{"formula": "bare W(110) surface relative to amorphous SiO₂ with 4.1 OH nm⁻²", "case": "initial uptake of methoxo(methyl)bis(methylcyclopentadienyl)hafnium after the inhibitor 3-hexyne (100 Pa; a full layer wherever it stays), precursor at 10 Pa", "xc": "transition-state theory on rev-vdW-DF2//r²SCAN+rVV10 (no better than guessing on published processes)", "remark": "this method missed its lab check on sticking probabilities; first steps on ideal surfaces, not a film's selectivity; one patch of a glass that a learned potential made; the reference surface relaxed to a lower form; the slab has a lower form; this approach missed its lab check on selectivity; uptake on W(110) is rough", "log10 of the uptake rate on W(110) over that on SiO2 (150 °C)": -22.9, "log10 of the uptake rate on W(110) over that on SiO2 (250 °C)": -19.2, "log10 of the uptake rate on W(110) over that on SiO2 (350 °C)": -16.2}